Ru(0001) with a quarter monolayer of atomic oxygen adsorbed at hcp hollows in a (2×2) arrangement, surface Ru atom (bonded to H and 9 Ru, and to S of the adsorbate; 1.2 Å below the adsorbate-free surface's top heavy atom) beside reacted PhSH (split into C6H5S (on O and Ru) and H (on Ru)), surface concentration Γ = 0.99 nm⁻²; r2SCAN ΔSCF on r2SCAN+rVV10 geometries (remark: its lab check passed, but had no case like this; other products may be lower); Ru 3d5/2 core-level binding energy relative to EF (calibrated against one experimental peak) 279.84 eV; Ru 3d5/2 CLS relative to the substrate component -0.16 eV; initial-state part of BE(Ru 3d5/2) − BE(substrate Ru 3d5/2) -0.16 eV; final-state contribution to the Ru 3d5/2 core-level shift relative to the substrate peak 0.00 eV
pristine RuAl(110), surface Ru atom (bonded to 6 Al and 4 Ru, and to Cl and Mo of the adsorbate; 0.1 Å above the adsorbate-free surface's top heavy atom) beside reacted MoCl5 (split into Cl4Mo (on Al and Ru) and Cl (on Al and Ru)), surface concentration Γ = 1.00 nm⁻²; PBEsol ΔSCF on r2SCAN+rVV10 geometries (remark: its lab check passed, but had no case like this; its calibration, in a metal, may not carry over; other products may be lower); Ru 3d5/2 core-level binding energy relative to EF (calibrated against one experimental peak) 278.79 eV